Formula; Symmetry; Case; Theory; Remark; Result
Cu2Al2Se2TeS; P1, no. 1; -; DFT (LDA); -; electron effective mass 0.14 mₑ
BaCrNiAs2; I-4m2, no. 119; -; TASK; doubtful; "density of states N(E) averaged over approximately EF ± 0.4 eV 0.386 states/eV per atom; electron spin polarization in an energy window around EF 91.64 %; maximum atom-resolved spin moment 3.231 Bohr magnetons"
NbCo3Ni3Al; Amm2, no. 38; Ga incorporated on the Al sublattice, 1/4 substitution; DFT-PBEsol; -; "density of states N(E) averaged over approximately EF ± 0.4 eV 1.041 states/eV per atom; electron spin polarization in an energy window around EF -33.08 %; M_tot per cell 10.29 Bohr magnetons; maximum atom-resolved spin moment 0.849 Bohr magnetons"
low-cristobalite BeF2; -; (001)-oriented surface, 5.0-Å-thick slab; DFT (LDA); -; CBM depth below vacuum 2.6 eV
gamma-Li3PS4; -; N incorporated on the S sublattice (site 2 of 3), 1/16 substitution; DFT-HSE06; -; "calculated largest spacing between adjacent energy levels near the Fermi level 2.363 eV; calculated HOMO-LUMO energy gap ΔEHL 1.461 eV; M_tot per cell 1 Bohr magnetons; maximum atom-resolved spin moment 0.505 Bohr magnetons"
HfZr5P6; C2/m, no. 12; W incorporated on the Zr sublattice (site 3 of 3), 1/15 substitution; vdW-DF2; doubtful: it includes the strain energy of another functional's geometry; substitutional energy 3.6 eV
CdHg2Zn2S5; R3m, no. 160; (11-20)-oriented surface, 6.0-Å-thick slab; DFT-PBEsol; -; E_vac − E_VBM 5.9 eV
La2AlSi; -; thin (110)-oriented layer, film thickness ~10 Å, plane indexed on the ordered lattice; AM05; -; E_vac − EF 2.2 eV
CoPt5; Cmmm, no. 65; (010)-oriented surface, 11.6-Å-thick slab; DFT-PBEsol; -; magnetization M 0.5 μB per atom
Y5Sc4In4; I4/m; (101) surface, 8.8 Å film; DFT (LDA); doubtful: it includes the strain energy of another functional's geometry; E_surf 1.3 J/m²
VSnS3Te; P3m1, no. 156; -; PBEsol+DMFT; -; "maximum long-time d-shell magnetic moment in the paramagnetic phase 1.219 Bohr magnetons; max. d-shell μ_inst 2.123 Bohr magnetons"
LuAlH6; Fm-3m, no. 225; -; mTASK; -; electron effective mass 0.90 mₑ